Simulation summary

## orthorhombic BGdO$_3$ [Pnma]
r2SCAN+rVV10 results
calculated density: 6.56 g/cm3
E$_{compound}$ − E$_{competing}$ phases: 32 meV atom⁻¹
atomisation energy per atom: 7.16 eV per atom

## hexagonal CsCuSe [P6$_3$/mmc]
optB86b-vdW results
calculated density: 5.43 g/cm3
E$_{compound}$ − E$_{competing}$ phases: 34 meV atom⁻¹

## rhombohedral IrSrZn$_2$ [R-3m]
DFT (r2SCAN) results
compression modulus: 74 GPa

## orthorhombic Ba$_2$CaO$_7$Zr$_2$ [Cmc2$_1$]
DFT (r2SCAN) results
mean atomic volume: 15 Å3/atom

## CsNaMnI4 [I222]
r2SCAN+U+rVV10 results
mean atomic volume: 45 Å3/atom

## orthorhombic LaO$_4$Ta [Cmcm]
DFT (PBE) results
compression modulus: 134 GPa

## InTaOBr4 [P4]
DFT (r2SCAN) results
ΔE$_f$: -1.4 eV per atom

## triclinic K$_8$Mo$_3$Ni$_2$O$_{16}$ [P1]
r2SCAN+U results
calculated energy band gap: 2.1 eV

## β-B$_2$CaH$_8$ [P4$_2$/m]
hybrid DFT (HSE06) results
ΔE$_f$: -0.4 eV per atom

## hexagonal AuLiP$_2$Sr$_2$ [P-6m2]
r2SCAN+rVV10 results
ΔE$_f$: -1.0 eV per atom

## TiICl2 [C2/m], bands: r2scan, kelvin: 600
r2SCAN+DMFT on the frontier bands at 600 K results
single-axis instantaneous local moment (frontier-band DMFT): 1 μ_B

## monoclinic K$_3$LiO$_6$Pt$_2$ [C2/m]
DFT (PBE) results
ΔE$_f$: -1.1 eV per atom